## CuLa3Sn2 [Pnma]
r2SCAN+rVV10 results
shear elastic modulus: 32 GPa
E-modulus: 81 GPa

## strontium chromate [P21/c]
the Bethe-Salpeter equation (on r2SCAN's bands) results
S1 exciton binding energy (BSE): 2.542 eV
splitting between the lowest singlet and the lowest bright exciton: 489 meV
energy of the first non-dark singlet exciton relative to the lowest singlet: 489 meV
total oscillator strength of the first bright excitonic transition: 0.14 per nm³
first bright exciton's oscillator strength in its most strongly absorbed polarisation: 0.4 per nm³
singlet–triplet energy gap ΔEST: 419.1 meV

## As2Ru2Sr [I4/mmm]
r2SCAN results
net magnetization: 0.00 μB per atom

## Ga4LaSr [P6/mmm], S(i) defect
r2SCAN results
S binding energy (one added atom): 1.17 eV
relaxation volume Ω_rel of an interstitial sulfur atom: 18.4 Å^3
Δμ_tot of the cell upon incorporation of a single S atom: 0.00 μ_B

## BaCu10P4 [C2/m]
r2SCAN results
net magnetization: 0.00 μB per atom

## Al3Pd3Y2Zr(131) surface [Amm2]
r2SCAN+rVV10 results
E_surf: 1.62 J/m^2

## Ag2CuMg(001) surface [I4/mmm]
r2SCAN results
E_surf: 1.07 J/m^2

## AuSc16Mo7O48 [Fmmm]
r2SCAN results
formation enthalpy: -2.92 eV/atom